Calculated properties

ωB97X-D3(BJ) run on entrance-channel complex of the gas-phase TaFI4 + HF → TaF2I3 + HI protolysis, singlet state finished: H-I internuclear distance for the bond formed in going from reactants to products = 2.55 angstrom, Mayer bond order of the new H–I bond made by the reaction = 0.08
RPBE on r2SCAN geometries run on cubic AuAl2 (purple plague) [Fm-3m, no. 225], Pt diffusion by exchange with a vacancy, initial configuration Pt on Al site plus V(Al), ground-state pair has Pt shifted to the Au site (remark: not checked against measurements; the host rearranges differently round the pair and the lone vacancy) finished: solute–vacancy binding energy (positive = attractive) = 0.82 eV